DFT results

Within hybrid DFT (HSE06), MoSBr (#216) is found to have a calculated E_gap of 1.87 eV.